First-principles data

[r2SCAN meta-GGA] Fe5Pt4 (I4/mmm): average Bader charge of Fe = 0.61 e, average Bader charge of Pt = -0.76 e
[r2SCAN meta-GGA] Ag5Ca2Mg5 (Pmmm): average Bader charge of Ca = 1.40 e, average Bader charge of Mg = 1.26 e, average Bader charge of Ag = -1.81 e
[r2SCAN+rVV10] YSe3 (Cmcm): average Bader charge of Y = 1.91 e, average Bader charge of Se = -0.64 e
[r2SCAN meta-GGA] MnNb (Pm-3m): average Bader charge of Nb = 0.74 e, average Bader charge of Mn = -0.74 e
[r2SCAN meta-GGA] CaNi2PSi (P4/nmm): average Bader charge of Ca = 1.37 e, average Bader charge of Ni = -0.35 e, average Bader charge of Si = 0.18 e, average Bader charge of P = -0.84 e
[r2SCAN meta-GGA] CuAl5 (P4/mmm): average Bader charge of Cu = -1.29 e, average Bader charge of Al = 0.26 e
[r2SCAN+rVV10] Ba2InIrN (P4/mmm): average Bader charge of Ba = 1.18 e, average Bader charge of Ir = -0.27 e, average Bader charge of In = -0.84 e, average Bader charge of N = -1.24 e
[r2SCAN meta-GGA] B2GdRu3 (P6/mmm): average Bader charge of Gd = 1.51 e, average Bader charge of Ru = -0.30 e, average Bader charge of B = -0.31 e
[r2SCAN meta-GGA] KY2OsO6 (P21/c): average Bader charge of K = 0.81 e, average Bader charge of Y = 2.24 e, average Bader charge of Os = 2.34 e, average Bader charge of O = -1.27 e
[r2SCAN meta-GGA] AsBr3Ca6N2 (C2/m): average Bader charge of Ca = 1.44 e, average Bader charge of As = -1.98 e, average Bader charge of N = -2.05 e, average Bader charge of Br = -0.86 e
[r2SCAN meta-GGA] Al4CaFe (Pmma): average Bader charge of Ca = 1.30 e, average Bader charge of Fe = -3.97 e, average Bader charge of Al = 0.67 e
[r2SCAN meta-GGA] MgNiPtGa (I-4m2): average Bader charge of Mg = 1.62 e, average Bader charge of Ni = -0.32 e, average Bader charge of Pt = -1.61 e, average Bader charge of Ga = 0.32 e
[r2SCAN meta-GGA] Mg3Ti3In2 (Amm2): average Bader charge of Mg = 1.42 e, average Bader charge of Ti = 0.08 e, average Bader charge of In = -2.26 e
[r2SCAN+rVV10] La4N2SeTe2 (C2/m): average Bader charge of La = 1.80 e, average Bader charge of N = -1.67 e, average Bader charge of Te = -1.28 e, average Bader charge of Se = -1.29 e
[r2SCAN meta-GGA] Ba2HoTaO6 (I4/m): average Bader charge of Ba = 1.58 e, average Bader charge of Ho = 2.17 e, average Bader charge of Ta = 3.00 e, average Bader charge of O = -1.39 e
[r2SCAN meta-GGA] C2Cs2MoO4S5 (Pna2_1): average Bader charge of Cs = 0.89 e, average Bader charge of Mo = 2.06 e, average Bader charge of C = 1.28 e, average Bader charge of O = -1.15 e, average Bader charge of S = -0.36 e
[r2SCAN+rVV10] At2Ti (P-3m1): average Bader charge of Ti = 1.25 e, average Bader charge of At = -0.63 e
[r2SCAN meta-GGA] Ag3SeTe2 (Immm): average Bader charge of Ag = 0.27 e, average Bader charge of Te = -0.15 e, average Bader charge of Se = -0.52 e
[r2SCAN+rVV10] Br12CSc7 (R3): average Bader charge of Sc = 1.63 e, average Bader charge of C = -2.58 e, average Bader charge of Br = -0.74 e
[r2SCAN meta-GGA] Au3GaLa2 (Pmm2): average Bader charge of La = 1.62 e, average Bader charge of Au = -1.02 e, average Bader charge of Ga = -0.18 e
[r2SCAN+U+rVV10] Tl2MnF5·H2O (Cmcm): average Bader charge of Tl = 0.88 e, average Bader charge of Mn = 2.03 e, average Bader charge of O = -1.25 e, average Bader charge of H = 0.64 e, average Bader charge of F = -0.76 e
[r2SCAN meta-GGA] Ce3Na3S8Ti (R-3m): average Bader charge of Na = 0.87 e, average Bader charge of Ce = 1.88 e, average Bader charge of Ti = 1.91 e, average Bader charge of S = -1.27 e
[r2SCAN+U] IrNa2NiO4 (P2/m): average Bader charge of Na = 0.87 e, average Bader charge of Ni = 1.28 e, average Bader charge of Ir = 1.64 e, average Bader charge of O = -1.17 e
[r2SCAN meta-GGA] CaNb4O6 (P4/mmm): average Bader charge of Ca = 1.69 e, average Bader charge of Nb = 1.57 e, average Bader charge of O = -1.33 e